Simulation summary

| Crystal | Space group | Method | Remark | net magnetization [μ_B/atom] |
|---|---|---|---|---|
| SmCoGa5 | P4/mmm | DFT (r2SCAN) | 4f moments left out | 0.00 |
| tetragonal Sc₂Rh₃Pb₂ | P4/mmm | DFT (r2SCAN) | - | 0.00 |
| orthorhombic W₄BeB₄ | Amm2 | DFT (r2SCAN) | - | 0.00 |
| orthorhombic YCoWO₆ | Pna2₁ | DFT (r2SCAN) | - | 0.00 |
| CaPTe3 | R-3 | r²SCAN+rVV10 | - | 0.00 |
| tetragonal CoMn₄N₄ | I4/mmm | DFT (r2SCAN) | the magnetic order is undecided | 0.11 |
| monoclinic CoW₃N₆ | Cm | DFT (r2SCAN) | - | 0.00 |
| tetragonal KGaS₂ (potassium thiogallate) | I4̄2d | r²SCAN+rVV10 | - | 0.00 |
| monoclinic Li₄MgGe₂Se₇ | Cc | r²SCAN+rVV10 | - | 0.00 |
| Ca2Ag5Bi5Ge5(OH)Se16F | P21/m | r²SCAN+rVV10 | - | 0.00 |
| SiSe | P21/c | HSE06+D3 | - | 0.00 |
| orthorhombic Pd₄B | Fdd2 | DFT (r2SCAN) | - | 0.00 |